First-principles data

When tetragonal Th2BiN2 [#139] is calculated with DFT-LDA, the DOS near E_F (about ±0.2 eV) is 0.168 states/eV per atom.

When rock-salt ThC [Fm-3m] is calculated with rVV10, the DOS near E_F (about ±0.2 eV) is 0.465 states/eV per atom, the average v_F is 3.925 10⁵ m/s, the G_VRH is 72.65 GPa, the E_Hill is 184.4 GPa, the c11 is 219.4 GPa and the c12 is 89.91 GPa.